At the Boltzmann equation in the hybrid HSE06 level, CaHf6TiCo6PtSb7As [R3m] (temperature: 300) shows a HSE06 average phonon linewidth-to-frequency ratio at 300 K of 0.5 % and a proportion of lattice thermal conductivity due to interband phonon tunnelling at 300 K (Boltzmann transport, HSE06) of 3.08 %.
According to Boltzmann equation in the hybrid HSE06, Ni10Ge3O16 [R-3m] (temperature: 300) has a HSE06 average phonon linewidth-to-frequency ratio at 300 K of 1.5 % and a relative coherence contribution to the lattice thermal conductivity at 300 K (HSE06) of 4.00 %.
At the Boltzmann equation in the hybrid HSE06 level, CuBeF4 [C2/c] (temperature: 300) shows a HSE06 average phonon linewidth-to-frequency ratio at 300 K of 3.5 % and a proportion of lattice thermal conductivity due to interband phonon tunnelling at 300 K (Boltzmann transport, HSE06) of 12.75 %.
At the Boltzmann equation in the hybrid HSE06 level, monoclinic platinum gallium oxide (Pt2Ga2O7) [C2/m] (temperature: 300) shows a HSE06 average phonon linewidth-to-frequency ratio at 300 K of 0.9 % and a proportion of lattice thermal conductivity due to interband phonon tunnelling at 300 K (Boltzmann transport, HSE06) of 1.19 %.